According to DFT-r2SCAN, Y4GeS3 in R-3m has a shear modulus of elasticity of 53 GPa and a modulus of elasticity of 131 GPa.

According to DFT-r2SCAN, Cs2B12H12 in Fm-3 has a shear modulus of elasticity of 5 GPa and a modulus of elasticity of 13 GPa.

According to r²SCAN+rVV10, RbEr2Cu3Se5 in Cmcm has a shear modulus of elasticity of 33 GPa and a modulus of elasticity of 84 GPa.

At the DFT-r2SCAN level, ZrTi2Al in Amm2 shows a shear modulus of elasticity of 53 GPa and a modulus of elasticity of 136 GPa.

According to DFT-r2SCAN, Hf2NbIn in P4/mmm has a shear modulus of elasticity of 49 GPa and a modulus of elasticity of 129 GPa.

At the r²SCAN+U level, NaMnIO6 in P312 shows a shear modulus of elasticity of 39 GPa and a modulus of elasticity of 98 GPa.

At the r²SCAN+rVV10 level, Rb2GeS3 in C2/m shows a shear modulus of elasticity of 7 GPa and a modulus of elasticity of 19 GPa.

According to DFT-r2SCAN, MgIn2C2 in P-3m1 has a shear modulus of elasticity of 30 GPa and a modulus of elasticity of 83 GPa.